[r2SCAN] In2SbAs in I-42d: E_form = -0.31 eV per atom
[r2SCAN] ScIn2AlN4 in R-3m: computed VBM–CBM gap = 2.19 eV
[PBEsol] TiV in Imma, no. 74 (remark: without LO-TO splitting): top zone-centre optical mode = 270 1/cm
[r2SCAN] Cs₄H₄TeS₃ in Cm, no. 8 (remark: without LO-TO splitting): top zone-centre optical mode = 4271 1/cm
[OFR2] Nb₂Ru in Fmmm, no. 69: electronic DOS in a window of about ±0.4 eV centered on the Fermi energy = 0.879 states/eV per atom
[SevenNet-0 (machine-learned potential)] Ta₂TiN₃ in Amm2, no. 38: VRH shear modulus G = 149.3 GPa, aggregate Young's modulus Y (VRH) = 387.6 GPa, Voigt-Reuss-Hill Poisson ratio ν_VRH = 0.298, longitudinal acoustic velocity (polycrystalline average) = 6.652 km/s, polycrystalline shear wave velocity = 3.570 km/s, θ_D from the mean sound velocity = 539.1 K
[MACE-MPA-0 (machine-learned potential)] VW₂ in I4/mmm, no. 139, +4.5% [001]/[110] shear strain: minimum optical phonon frequency ω_min at the Γ point (imaginary modes negative) = 155.2 1/cm
[WC] Cu2Sb-type MnAlGe in P4/nmm, +2% uniaxial strain along [001], other dimensions held: electronic DOS in a window of about ±0.2 eV centered on the Fermi energy = 0.411 states/eV per atom, spin polarization near E_F = 10.04 %, largest atomic spin magnetic moment = 2.162 μ_B [measured: unstrained MnAlGe (Cu2Sb type, P4/nmm): ordered moment 1.7 μB (for Mn, M(I) site)]
[PBEsol] RhPt₂Ga₂ in P-3m1, no. 164: E_form = -0.54 eV per atom
[PBEsol] Cd₂Hg₃S₅ in R3m, no. 160 (remark: without LO-TO splitting): top zone-centre optical mode = 288 1/cm
[r2SCAN+D3(BJ)] B1 NaF, +3% (111) biaxial strain, out-of-plane dimension fixed: computed VBM–CBM gap = 6.94 eV [measured: unstrained NaF (Fm-3m): band gap 11.5 eV (approximate)]
[GW (G0W0 from r2SCAN)] HfZrRh₂As₂ in R3m, no. 160: computed VBM–CBM gap = 1.34 eV
[MACE-MPA-0 (machine-learned potential)] Ti2Pt2GeSi in R3m: VRH shear modulus G = 57.84 GPa, aggregate Young's modulus Y (VRH) = 155.8 GPa, second-order elastic constant C11 = 251.1 GPa, second-order elastic constant C12 = 132.9 GPa, second-order elastic constant C13 = 124.4 GPa, second-order elastic constant C33 = 260.9 GPa
[PET-MAD-S 1.6+D3(BJ) (machine-learned potential)] BaLuO₂Cl in P4mm, no. 99: VRH shear modulus G = 20.60 GPa, aggregate Young's modulus Y (VRH) = 54.68 GPa, second-order elastic constant C11 = 98.06 GPa, second-order elastic constant C12 = 57.03 GPa, second-order elastic constant C13 = 37.23 GPa, second-order elastic constant C33 = 52.85 GPa
[rVV10] HfZrS₂Te₂ in P-3m1, no. 164, +0.5% biaxial strain parallel to (0001): minimum optical phonon frequency ω_min at the Γ point (imaginary modes negative) = 25.39 1/cm
[HSE06] TiNbRu₆ in P4/mmm, no. 123: computed VBM–CBM gap = 0.00 eV